Q: What does r2SCAN+U+rVV10 give for CoHfSnO6 (space group P-1)?
A: The E_f is -2.2 eV/atom.